DFT results

* β-W-type Nb3In, point defect Ni_{In}, 1 out of 8: r2SCAN+rVV10 substitutional energy 0.34 eV